crystal & space group & system & theory & remark & result \\
\hline
aqueous Si-O scission with H2SO4 as the etching species (Si(OH)3-OSiH3 cluster for SiO2) & - & associative mechanism, 3 additional explicit waters, preformed etchant complex at 1 mol/L & LC-ωPBE-D3(BJ)/SMD//B3LYP-D4 & this method missed its lab check & ΔG‡ at 25 °C (maximum rise in G from the reactants or any prior minimum) 69.9 kJ/mol; log10 k (Eyring, per bond, k in s⁻¹, 25 °C, 1 M preassociated etchant) 0.5 \\
Si-O bond-breaking step in wet etching of low-k SiCOH (modeled by the Si(CH3)(OH)2-OSiH3 cluster) by aqueous NH2O⁻ & - & plus 3 explicit H2O, etchant conc. 1 M, proceeding associatively & LC-ωPBE-D3(BJ)/SMD//B3LYP-D4 & this method missed its lab check & ΔG‡ at 25 °C (maximum rise in G from the reactants or any prior minimum) 63.4 kJ/mol; log10(k_Eyring/s⁻¹) per bond at 25 °C with 1 mol/L etchant 1.7 \\
melt-quenched amorphous InGaZnO4 (quench rate 3 K/ps) & - & O atom (neighbours Ga at 1.95 Å (which has 5 O), Zn at 2.04 Å (4 O), In at 2.25 Å (5 O), In at 2.42 Å (6 O); 2.68 Å from the defect) at an O vacancy (charge +1; the missing O was bonded to 3 In and 1 Zn; nearest metals In at 2.1 Å, Zn at 2.2 Å, In at 2.6 Å, In at 3.1 Å and In at 3.3 Å) & LAK on r2SCAN geometries & not checked against measurements; a learned potential made the glass; it may ionize in a larger cell; this form is never the stable one in HSE06 & A_iso(¹⁷O) -92.0 MHz; ¹⁷O hyperfine principal value (smallest in magnitude) -86.0 MHz; ¹⁷O hyperfine coupling Ayy (intermediate-magnitude principal value) -86.0 MHz; largest-magnitude principal value of the ¹⁷O hyperfine tensor -104 MHz \\
wurtzite ZnO & P63mc, no. 186 & vacant zinc site (Va_Zn), most favourable atomic arrangement for each defect charge & HSEsol & not checked against measurements & relaxation volume in charge state 0 3.1 Å³; slope of the defect formation energy versus biaxial strain in the (001) plane (tensile positive) for charge state 0 -28 meV/%; dE_f/dε for uniaxial stress ∥ [100] (ε > 0 in tension, q = 0, min. over orientations) -14 meV/%; highest slope of formation energy vs. tensile strain among defect orientations, uniaxial stress along [100], charge 0 -4 meV/% \\
polar orthorhombic (Pca21) ZrO2 with Zn on 6.25% of the cation sites and compensating vacancies on 3.12% of the O sites & - & fully relaxed, one Zr30Zn2O62 SQS, uniform switching through the tetragonal P4_2/nmc structure & DFT-PBEsol & not checked against measurements & polarization switching barrier 14.0 meV per formula unit; energy of the polarization-reversed state with respect to the starting state, for a fixed dopant arrangement 1.1 meV per formula unit; Psp (half the switching charge along c) 45.2 μC/cm² \\
the reaction Rh(PF3)* → Rh* + PF3* on Si-terminated MnP-type RhSi(011) (axes b < a < c) & - & - & RPBE//rev-vdW-DF2 & this method puts whole depositions too far uphill & reaction energy with each species adsorbed separately 0.75 eV \\
the gas-phase reaction Zn(C2H5)(acac) → Zn(C2H5)(CH3) + CH3C(O)CHCO & - & acac: acetylacetonate & transition-state theory on r2SCAN-D4//PBE0-D3(BJ) with Lindemann falloff & the same calculation in ωB97M-V missed its lab check on main-group rates; the saddle lies below the separated products; a bond opens before this saddle, over an unknown barrier & log10 of an upper bound on the rate constant in s⁻¹ at 300 °C, in 100 Pa of N2 -6.7 \\
Mg2Cu3Si & P63/mmc & - & RPBE & not checked against measurements & total Fermi surface area, summed over both spins 20.0 Å⁻²; mean Fermi velocity vF 8.30 ×10⁵ m/s; DOS at EF 0.230 states/(eV atom) \\
the gas-phase dissociative electron attachment e⁻ + MoF5(SH) → MoF5⁻ + SH & - & - & PBE0-D3(BJ)//ωB97X-D3(BJ) & not checked against measurements & thermodynamic threshold energy at 0 K -1.90 eV \\
clean Si(001)-(2×1) surface & - & reaction PH3(g) → PH2* + H* (dissociative adsorption; PH2 goes to the Si atom and H to the P atom) at the two atoms of one dimer (bare Si and bare P), surface supercell of 2.36 nm² & transition-state theory on HSE06-D3(BJ)//r2SCAN+rVV10 & r2SCAN+rVV10 missed its lab check on barriers; a lower path may exist; its electronic state is in doubt & log10 r (r in s⁻¹ per free site), from the gas phase at 1 Torr and 400 °C 3.1; log10 r (r in s⁻¹ per free site), from the gas phase at 1 Torr and 600 °C 3.0; log10 r (r in s⁻¹ per free site), from the gas phase at 1 Torr and 800 °C 3.0; log10 r (r in s⁻¹ per free site), from the gas phase at 1 Torr and 1000 °C 3.0 \\
amorphous indium gallium zinc oxide with an atomic ratio of In:Ga:Zn = 4:2:3 & - & O atom (bonded to 1 In, 1 Ga and 1 Zn at 1.82 to 2.03 Å), melt-quench model no. 4, without defects & LAK on r2SCAN geometries & such values missed their lab check; a learned potential made the glass & electric quadrupole coupling constant C_Q of the O-17 nucleus 4.10 MHz \\
clean (111) surface of iridium & - & Cl atom (bonded to 3 Ir of the surface) of reacted Si2Cl6 (split into Cl2Si (on Ir), Cl3Si (on Ir) and Cl (on Ir)), adsorption density 0.98 nm⁻² & PBEsol ΔSCF on r2SCAN+rVV10 geometries & not checked against measurements; other products may be lower & Cl 2p3/2 core-electron binding energy shift (ΔCEBE) relative to Cl bound to Si in an isolated Si2Cl6 molecule once the adsorbate-free substrate's work function is added -1.93 eV \\
intermediate in the aqueous oxidation of the Si-C bond of Si(OSiH3)3-CH3 (a cluster model of a low-k organosilicate) by peracetic acid & - & 3 further explicit waters, etchant at 1 mol/L, multistep oxidation; at this point: adduct & B3LYP-D4/C-PCM & - & Si-C bond distance (bond to the leaving group) 1.868 Å \\
gas-phase dissociation GaMe2I → GaMeI + CH3 & - & - & ωB97M-V//ωB97X-D3(BJ) & not checked against measurements & 0 K bond dissociation energy 3.14 eV \\
one hafnium atom on free-standing graphene with a six-atom hole (one ring) whose 6 rim atoms are replaced by oxygen & - & - & rev-vdW-DF2 on r2SCAN+rVV10 geometries & the same calculation in r2SCAN+rVV10 missed its lab check; a lower state that displaces an atom of the sheet isn't counted & Eb at the lowest-energy site, relative to the free atom (positive = bound) 5.19 eV; lowest-energy-site energy with respect to an adatom on the pristine monolayer -3.57 eV \\
tetragonal MgHg2 & I4/mmm, no. 139 & DFT-r2SCAN optimised crystal structure & PBEsol + Boltzmann transport with a constant mean free path & the same calculation in r2SCAN missed its lab check; a component's sign depends on the scattering that is assumed & ordinary low-field Hall coefficient RH for B ∥ a at 295 K (negative for electrons) 0.678 ×10⁻¹⁰ m³/C; low-field ordinary Hall coefficient RH at 295 K for B ∥ c -1.95 ×10⁻¹⁰ m³/C; directional mean of the ordinary Hall coefficient for ωcτ ≪ 1 at 295 K (RH < 0 for electrons) -0.197 ×10⁻¹⁰ m³/C \\
4H-SiC & - & silicon-site iron (Fe_Si), 4H polytype, charge +1, spin 3/2, on the hexagonal site of Si, about C3v symmetry, nucleus: Si with 4 C at 1.88 to 1.89 Å, 3.08 Å from the atom with the most spin, mean of 3 alike & r2SCAN on HSE06 geometries & the ground state is unsure & net spin within the atom's Voronoi cell 0.017 electrons \\
reaction HCl* → Cl* + H* on Si-terminated tetragonal MoSi2(112) precovered with 3.2 CH per nm² & - & A = 1.24 nm² & harmonic transition-state theory on RPBE//rev-vdW-DF2 & any barrier to entering the layer is left out & base-10 logarithm of the reaction probability per incident gas molecule at 300 °C, if not blocked by the layer -2.9 \\
Gd,Ta-codoped polar orthorhombic Hf0.5Zr0.5O2 (Pca2₁) with 6.25% Gd and 6.25% Ta on the cation sites & - & relaxed lattice parameters and positions (zero stress), one Hf14Zr14Gd2Ta2O64 SQS, no configurational averaging & hybrid DFT (HSE06) & not checked against measurements; 4f levels left out & calculated electronic band gap (counting any defect levels) 5.36 eV \\
alpha-quartz SiO2 & P3221, no. 154 & vacant oxygen site next to hydrogen in an interstitial position (Va_O–H_i), charge 0, spin 1/2, about C1 symmetry, nucleus: O with 2 Si at 1.61 to 1.62 Å, 1.62 Å from the atom with the most spin & r2SCAN on HSE06 geometries & this charge is never the stable one; in a test radical the isotropic part was over 25% off the all-electron value & isotropic hyperfine interaction with the oxygen-17 nucleus -68.3 MHz; axial component of the ¹⁷O hyperfine tensor, (A∥ − A_iso)/2 -13.2 MHz \\
isolated Li⁰–Cd⁰ atom pair & - & lowest-energy electronic solution found, classical scattering integral over the repulsive part of the pair potential, Li impact on Cd at rest, energy as E_lab & scalar-relativistic r2SCAN & not checked against measurements & nuclear stopping cross section at 106 eV 24.7 eV Å²; nuclear stopping cross section at 319 eV 38.1 eV Å²; nuclear stopping cross section at 1062 eV 53.9 eV Å²; nuclear stopping cross section at 3185 eV 64.9 eV Å² \\
CaTiO3 perovskite with 2 Al on Ti sites and 1 oxygen vacancy per 8 f.u. & - & lowest-energy configuration found, zero stress, space group P1 & r2SCAN+rVV10 & not checked against measurements & O weight at the valence band maximum (VBM) 0.95; Ti character of the CBM 0.95 \\
gas-phase reaction Y(iPr-fmd)3 + NH3 → Y(NH2)(iPr-fmd)2 + HiPr-fmd & - & iPr-fmd: N,N'-diisopropylformamidinato & PBE0-D3(BJ) & not checked against measurements & 298 K reaction enthalpy 120.8 kJ/mol; entropy of reaction at 298 K and 1 bar 94 J/(mol K) \\
gas-phase dissociative ionization e⁻ + SiCl3(OtBu) → SiCl3⁺ + OtBu + 2 e⁻ & - & - & ωB97M-V//ωB97X-D3(BJ) & not checked against measurements & thermodynamic threshold energy at 0 K 12.89 eV \\
amorphous Al2O3 (7.2 F nm⁻²) & - & ligand transfer F* + SiCl2(CH3)2 → Cl* + SiFCl(CH3)2, which hands Cl to a top Al atom (originally bonded to 2 O and 2 F), cell area 1.11 nm² & r2SCAN+rVV10 & one patch of a glass that a learned potential made; the surface is metastable, as it has a lower form & Cl-Al separation at the saddle point (bond formed in the reaction) 2.34 Å; Si-F separation at the saddle point (bond formed in the reaction) 2.12 Å; r(Si-Cl) at the TS, bond broken 2.24 Å; r(F-Al) at the TS, bond broken 1.76 Å; lower bound on the magnitude of the transition-state imaginary frequency 87 1/cm \\
aqueous-phase scission of the hafnium–oxygen bond in Hf(OH)3-OHf(OH)3 (a molecular model for HfO2) by the OH⁻ ion & - & no further explicit waters, etchant at 1 mol/L, hydrolysis & ωB97M-V/SMD//B3LYP-D4 & this method missed its lab check; the metal has fewer neighbors than in many solids, so may react far more easily than its film; the metal may hold too few waters; with so few waters the separated reactants lie too high, so the etchant seems too reactive; ωB97M-V's barriers on metals are below measured ones; forms with a further bridge, which can be much lower, were left out & gas-phase ΔEel part of the activation Gibbs energy at 25 °C 112.9 kJ/mol; implicit solvation term in ΔG‡ (25 °C) -25.7 kJ/mol; contribution of the zero-point energy change to the free energy of activation at 25 °C 5.2 kJ/mol; thermal enthalpy contribution to the Gibbs free energy of activation at 25 °C -6.0 kJ/mol; entropic contribution (−TΔS‡) to the Gibbs free energy of activation at 25 °C 13.3 kJ/mol \\
the gas-phase reaction BiH2(vinyl) → BiH + C2H4 & - & - & ωB97M(2)//PBE0-D3(BJ) & not checked against measurements; spin-orbit coupling is treated only roughly & 298 K reaction enthalpy -21.0 kJ/mol \\
Σ5 (001) twist grain boundary in rock-salt TaC & - & - & RPBE & not checked against measurements & work of separation per unit area 0.53 J m-2 \\
one N atom replacing one O atom in amorphous In-Zn oxide (In:Zn atomic ratio 2:1) & - & O site originally coordinated by Zn (1.98 Å) and three In (2.12, 2.12, 2.59 Å), EF at the CBM, referenced to ½N2 and ½O2 & DFT (r2SCAN) & a learned potential made the glass; not checked against measurements, and a related check on crystals missed; one site in one model & energy required to form the defect in charge state +1 5.29 eV \\
near-interface B_Si defect on a Si DB site (three N neighbors) in the SiO2/Si3N4 stack & - & a-Si3N4 side of interface 1, d = 6.8 Å & HISS & one site in one model; not checked against measurements & passivation reaction energy (negative if exothermic) exchanging atoms with α-rhombohedral B and Si (Fermi level at mid-gap of amorphous Si3N4) -0.58 eV \\
amorphous In-Ga oxide (In:Ga = 1:1) & - & In atom (with a share of the trapped electrons; neighbours O at 2.14, 2.16, 2.30, 2.31 and 2.38 Å; nearest metal In at 3.02 Å; 3.11 Å from the defect) at interstitial H (charge -1; as a hydroxyl; nearest metals Ga at 2.4 Å, Ga at 2.4 Å, Ga at 2.6 Å, In at 2.9 Å and In at 3.1 Å) & DFT (r2SCAN) & a learned potential made the glass; it may ionize in a larger cell; metals trap two of the electrons, and in HSE06 such forms are almost never as stable as charge +1; includes a lasting rearrangement of the glass & change in s-orbital occupation in the atomic sphere relative to the same atom in the defect-free structure 0.06 \\
aqueous-phase reaction in which the HO2⁻ anion oxidizes the Si-H bond of a SiH(SiH3)2-H cluster used to model silicon & - & 1 further explicit water, etchant at 1 mol/L, multistep oxidation & LC-ωPBE-D3(BJ)/SMD//B3LYP-D4 & this method missed its lab check; with so few waters the separated reactants lie too high, so the etchant seems too reactive & G(reactant complex) − G(separated reactants) at 25 °C 31.5 kJ/mol; ΔG(separated reactants → intermediate adduct) at 25 °C 19.2 kJ/mol; Gibbs free energy of TS2 (H–O bond formation, Si–H and O–O bond cleavage) relative to the separated reactants at 25 °C 95.2 kJ/mol; relative Gibbs energy of the post-reaction complex (25 °C, separated reactants as zero) -412.2 kJ/mol \\